Simulation summary

compound; space group; system; functional; remark; result
InGaZnO4; P2/m; Zn on Ga's site next to a vacancy of Ga, with its cations ordered, net spin 1 μB at charge -1 and 0 μB at charge -2; HISS; "one charge is never the lowest (negative U); the spin is unsure; the pair isn't bound at some charges; such values missed their lab check"; free-to-bound emission linewidth at 0 K (hole capture in charge state -2) 0.49 eV
beta-Ga2O3; -; vacancy–Al complex (V_O–Al_Ga), Ga site with 6 O neighbours at a mean 2.00 Å and O site with 4 Ga neighbours at a mean 2.01 Å, magnetic moment 0 μ_B at q = +2 and 1 μ_B at q = +1, metastable configuration at q = +1; DD-r2SCAN; "one charge is never the lowest (negative U); it has rearranged away from the named sites; the pair isn't bound at some charges; the host also self-traps holes; such values missed their lab check"; free-to-bound emission linewidth at 0 K (hole capture in charge state +1) 0.55 eV
cubic BAs; F-43m, No. 216; Ti at the B position (Ti_B), overall spin moment 0 μB when the defect charge is +1, 1 μB when it is 0, metastable arrangement when it is +1; DD-r2SCAN; such values missed their lab check; "full width at half maximum of the emission band at 0 K for electron capture at charge +1 0.08 eV; free-to-bound emission linewidth at 0 K (hole capture in charge state 0) 0.08 eV"
m-HfO2; -; vacancy–Mg complex (V_O–Mg_Hf), at the O site with 4 Hf neighbors (average distance 2.20 Å), spin moment 1 μB in the -1 charge state and 0 μB in the -2 charge state, with the -1 charge state in a metastable structure; DD-r2SCAN; such values missed their lab check; full width at half maximum of the emission band at 0 K for electron capture at charge -1 0.48 eV